Calculated properties

PtAs2 (P-3m1), started as C2/m by rSCAN => computed band gap 0.0 eV [expt.: PtAs2 (Pa-3): band gap = 0.5 eV]
HfTiTa2Si8 (Pm), biaxial ε_∥ = -2.4%, (001) plane by PBEsol => computed band gap 0.0 eV
cubic MgPb2TeO6 by HSE06@PBE => computed band gap 3.6 eV
BiScN2 (C2/m) by HSE06 => computed band gap 0.8 eV
delafossite LuAgO2 (R-3m) by LDA (VWN) => computed band gap 2.2 eV
Ta5TiC3Si3 (Cm), (001) plane strained biaxially by -2.25%, remaining dimensions unchanged by RPBE => computed band gap 0.0 eV
HfSSe (P3m1), -1.5% [0001] uniaxial strain by GW (G0W0 from PBE) => computed band gap 1.3 eV
half-Heusler TiPtSn, biaxial ε_∥ = +1.5%, (001) plane by HSE06 => computed band gap 1.3 eV
WSSe, sheet by HSE03 => computed band gap 2.1 eV
SnGeSi2O8 (Pmmm) by HSE06@PBE => computed band gap 3.9 eV
Ge11Sn (P3m1) by HSE06 (remark: doubtful: the step to a band edge, which was taken from another method's bands, may not hold here) => computed band gap 0.0 eV
K2Te (potassium telluride) (Fm-3m), biaxial ε_∥ = +1%, (110) plane by PBE0@PBE => computed band gap 3.5 eV